Formula & Space group & Theory & Result \\
\hline
TiNb2Ga & Ama2 & a learned potential, harmonic, on a structure that the potential relaxed and DFT didn't & MLIP-predicted lowest ω_opt(Γ) (< 0 if imaginary) 60 cm⁻¹; MLIP highest zone-center phonon frequency without the non-analytical correction 294 cm⁻¹; lowest phonon frequency at cell-doubling wavevectors from a machine-learning potential (negative if imaginary) 48 cm⁻¹; MLIP minimum phonon frequency ω_min (negative if imaginary, otherwise 0) 0 cm⁻¹; highest phonon wavenumber calculated with a machine-learning force field 294 cm⁻¹; average phonon frequency from a machine-learning interatomic potential 153 cm⁻¹ \\
LaRu2RhB2 & Cccm & r2SCAN, with independent particles & thin-film extinction coefficient (k) at λ = 365 nm 2.81; Re(ñ) of the film at 365 nm 3.08 \\
hexagonal BeYB (112̄1) & P6̄m2 & r²SCAN & electron work function 2.24 eV \\
orthorhombic CoLiSiO₄ & Imma & HSE06 & HSE06 lattice thermal conductivity in the a direction at 300 K from the phonon BTE 54.30 W/mK; lattice thermal conductivity along the b axis at 300 K from the Boltzmann transport equation with HSE06 53.36 W/mK; HSE06 lattice thermal conductivity κ_lat in the c direction at 300 K from the phonon Boltzmann equation 54.77 W/mK; phonon mean free path at which the normalized cumulative κ_L reaches 0.5 (BTE with HSE06, T = 300 K) 119.3 nm; average lattice thermal conductivity without isotope scattering at 300 K from the Boltzmann transport equation using HSE06 55.30 W/mK; relative contribution of four-phonon processes to the scattering of heat-carrying modes at 300 K, from the Boltzmann transport equation with HSE06 1.7 % \\
BaMg2Ga2N4 & Cm & HSE06 & calculated band-gap energy 3.19 eV \\
delafossite AlAuO₂ & R3̄m & r2SCAN+rVV10 & shear elastic modulus 77 GPa; modulus of elasticity in tension 206 GPa \\
hexagonal ReTaB₄ & P6̄m2 & r²SCAN & enthalpy of formation -0.42 eV/atom \\
wurtzite-derived MoZn₃N₄ & - & r²SCAN & net magnetic moment μ 0.00 μ_B/atom \\
orthorhombic BeZnS₂ (124) & Pmm2 & r²SCAN & E_surf 0.58 J/m² \\
tetragonal Pb₄CaTe₅ & I4/m & a fit to the RPA's screening (on r2SCAN's bands) & range-separation parameter 1.14 Å⁻¹ \\
orthorhombic ZnK₂Te₂ & Ibam & r²SCAN & net magnetic moment μ 0.00 μ_B/atom \\
orthorhombic Li₂RbI₂Br & Pnma & DD-r2SCANH with spin-orbit coupling & DD-r²SCANH E_g(min. direct) − E_g(fundamental) 0.00 eV \\